At the r²SCAN level, omega-phase titanium shows an elongation of the Wulff shape of 1, a flatness of the crystal's equilibrium form of 1.04, a fraction of the Wulff shape covered by the predominant {hkl} family of 41 %, a Wulff-averaged surface energy of 2.04 J m⁻², a ΔE_f (5 nm particle) of 0.272 eV atom⁻¹ and a Wulff crystal sphericity of 0.96. Experimentally, Ti (phase not stated) has a mean surface energy of 1.7 J/m² (high temperature, printed temperature unit doubtful).
At the r²SCAN+rVV10 level, S1 Se1 Zn2 in P-4m2 shows an elongation of the Wulff shape of 1, a flatness of the crystal's equilibrium form of 1.01, a fraction of the Wulff shape covered by the predominant {hkl} family of 67 %, a Wulff-averaged surface energy of 0.61 J m⁻², a ΔE_f (5 nm particle) of -0.786 eV atom⁻¹ and a Wulff crystal sphericity of 0.91.
At the r²SCAN+rVV10 level, Ruddlesden-Popper Ba2ZrO4 in I4/mmm shows an elongation of the Wulff shape of 1, a flatness of the crystal's equilibrium form of 1.39, a fraction of the Wulff shape covered by the predominant {hkl} family of 39 %, a Wulff-averaged surface energy of 1.013 J m⁻², a ΔE_f (5 nm particle) of -3.304 eV atom⁻¹ and a Wulff crystal sphericity of 0.89.
At the r²SCAN+rVV10 level, PrNi2Bi2 in P4/nmm shows an elongation of the Wulff shape of 1.07, a flatness of the crystal's equilibrium form of 1, a fraction of the Wulff shape covered by the predominant {hkl} family of 41 %, a Wulff-averaged surface energy of 0.93 J m⁻², a ΔE_f (5 nm particle) of -0.236 eV atom⁻¹ and a Wulff crystal sphericity of 0.97.
According to r²SCAN, Mn2 Pd3 in I4/mmm has an elongation of the Wulff shape of 1, a flatness of the crystal's equilibrium form of 1.16, a Wulff-averaged surface energy of 1.589 J m⁻², a ΔE_f (5 nm particle) of -0.293 eV atom⁻¹ and a Wulff crystal sphericity of 0.94.
At the r²SCAN+rVV10 level, Ba1 Li1 Mg11 in C2/m shows an elongation of the Wulff shape of 1.02, a flatness of the crystal's equilibrium form of 1.087, a fraction of the Wulff shape covered by the predominant {hkl} family of 15 %, a Wulff-averaged surface energy of 0.79 J m⁻², a ΔE_f (5 nm particle) of 0.108 eV atom⁻¹ and a Wulff crystal sphericity of 0.97.
According to r²SCAN, Si1 Te1 Y2 in I41/amd has an elongation of the Wulff shape of 1.16, a flatness of the crystal's equilibrium form of 1, a fraction of the Wulff shape covered by the predominant {hkl} family of 49 %, a Wulff-averaged surface energy of 0.64 J m⁻², a ΔE_f (5 nm particle) of -1.093 eV atom⁻¹ and a Wulff crystal sphericity of 0.86.
According to r²SCAN+rVV10, As1 In1 Sn2 in I-42d has an elongation of the Wulff shape of 1, a flatness of the crystal's equilibrium form of 1.03, a Wulff-averaged surface energy of 0.568 J m⁻², a ΔE_f (5 nm particle) of 0.132 eV atom⁻¹ and a Wulff crystal sphericity of 0.94.